Simulation summary

r²SCAN + T-matrix and Boltzmann transport gives a copper atom occupying a silicon lattice site in 4H-SiC (4H polytype, hexagonal (h) Si site, charge -2, 1 unpaired electron, no free-carrier scattering, 1e20 defects/cm³, averaged over directions) (remark: this method missed its lab check on dopants that give free carriers; the defect's scattering is probably a little low; leaves out scattering by the defect's spin or reorientation; rough, as its electronic state depends on the k-points; sensitive to a small gap between the defect's levels) a phononic thermal conductivity k_ph at 200 K of 257 W/m·K, a phononic thermal conductivity k_ph at 400 K of 117 W/m·K and a phononic thermal conductivity k_ph at 600 K of 81.6 W/m·K. harmonic transition-state theory on optB88-vdW//rev-vdW-DF2 gives the surface step Mo(CO)4* → Mo(CO)3* + CO* on molybdenum/silicon-terminated tetragonal MoSi2(110) (remark: the same calculation in rev-vdW-DF2 missed its lab check on barriers; a ligand is bound by another atom than usual) a log10 of the forward rate constant in s⁻¹ at 200 °C of 11.5, a log10 of the forward rate constant in s⁻¹ at 300 °C of 11.9 and a log10 of the forward rate constant in s⁻¹ at 400 °C of 12.2. HSE06 predicts that V_O + N near the interface of a-HfO2 on a-SiO2 (1.2 Å into the amorphous HfO2 from interface 1) (remark: one site in one model; a metastable level; includes a wider rearrangement of the stack; this method missed its lab check) has a (+2/+1) charge transition level above the VBM of amorphous HfO2 of 2.50 eV and a (+1/0) charge transition level above the VBM of amorphous HfO2 of 2.07 eV. HSE06 predicts that hydrogen interstitial near the interface between orthorhombic Hf0.5Zr0.5O2(100) and amorphous Al2O3 (3.5 Å into the amorphous Al2O3 from interface 1, bonded to 1 O at charge +1, bonded to 2 Al at charge -1) (remark: one site in one model; its depth differs with its charge) has a net spin magnetic moment in charge state +1 of 0.00 Bohr magnetons, a closest-neighbor bond length of the H atom, to O, charge state +1 of 0.970 angstrom and an IAO partial charge on H (charge state +1) of 0.38 e. r2SCAN predicts that N on O's site next to W on Hf's site in HfZrO4 in Pc (polar orthorhombic phase, Hf and Zr in alternate (001) planes, charge +3, on the O site with 2 Hf at 2.04 to 2.13 Å and 1 Zr at 2.17 Å, atom: N with 1 O at 1.47 Å, 1 W at 1.86 Å and 1 Zr at 2.31 Å, part of the defect) has a ground-state partial charge on nitrogen from Bader analysis of -0.66 e. r²SCAN + transition-state theory gives interstitial hydrogen in amorphous indium gallium zinc oxide (In:Ga:Zn = 1:3:6) (154-atom sample no. 3) (remark: a learned potential made the glass; the activation energy is too high, to judge by measurements) a log10 D (cm²/s) at 300 °C, E_F at the CBM, with trapping in charge state -1 of -11.5. r²SCAN on r²SCAN+rVV10 geometries predicts that a C atom (in C4H10AlO; bonded to H, O and 2 C) of the adsorbed product of the step N-H* + AlMe2(OiPr) → N-AlMe(OiPr)* + CH4 on TiN(111), with a full layer of NH in the places of the next N (coverage 1.08 per nm²) (remark: an idealized termination; the product may have lower forms) has a Bader effective charge of carbon in the ground state of 0.65 e. r2SCAN predicts that In-doped polar orthorhombic ZrO2 (Pca2₁) with In on 6.25% of cation sites and charge-compensating vacancies on 1.56% of O sites ((111) film at +2% biaxial strain, one quasi-random Zr30In2O63 cell, uniform polarization reversal with oxygen crossing the cation planes, through Pbcm) (remark: not checked against measurements) has a ferroelectric switching energy barrier of 176.6 meV per formula unit, a relative energy of the reversed state (initial state = 0, dopants not redistributed) of 12.7 meV per formula unit and a P_s = ΔP/2 along the c axis of 73.0 μC cm⁻². PBE0-D3(BJ)//ωB97X-D3(BJ) predicts that the gas-phase dissociative ionization e⁻ + Ge(OH)(iPr-amd) → Ge(OH) + iPr-amd⁺ (rearranged) + 2 e⁻ (iPr-amd: N,N'-diisopropylacetamidinato) (remark: not checked against measurements) has a thermodynamic energy threshold E_thr at 0 K of 9.26 eV. r²SCAN+rVV10 gives the band of the N-H stretch of hydrogen-bonded NH bonded to two Si (one mode per cell) at the reacting site after the step N-HfCl(NH2)2* + NH3 → N-Hf(NH2)3* + HCl (earlier: HfCl4 binds at N-H and loses Cl as HCl, then NH3 replaces the grafted group's Cl with NH2, releasing HCl (twice)) on β-Si3N4(0001) surface terminated with 6.0 NH2 and 6.0 NH per nm² (1.5 nm² cell) (remark: not checked against measurements; the product may have lower forms) an out-of-plane IR intensity per cell of 20 km/mol. HSE06 predicts that a complex of a magnesium atom occupying a gallium lattice site and a sulfur atom occupying an oxygen lattice site in beta-Ga2O3 in C2/m (charge 0, spin 1/2, on the O site with 3 Ga at a mean 1.91 Å and the Ga site with 6 O at a mean 2.00 Å, about C1 symmetry, nucleus: S with 2 Ga at 2.21 to 2.33 Å, 1 O at 2.49 Å and 1 Mg at 2.55 Å, part of the defect and with the most spin) (remark: this charge is never the stable one; the isotropic part lacks core polarization) has a smallest-magnitude principal component of A(³³S) of -3.22 MHz, a principal component of A(³³S) with the second-largest magnitude of -4.36 MHz and a largest-magnitude principal value of the ³³S hyperfine tensor of 184 MHz. PW6B95-D3(BJ)//ωB97X-D3(BJ) predicts that the gas-phase protolysis TiH(CH3)Cp2 + H2 → TiH2Cp2 + CH4 (remark: the same calculation in ωB97M-V missed its lab check on transition metals' reaction enthalpies) has a ΔH_rxn at 298 K of -41.7 kJ mol⁻¹.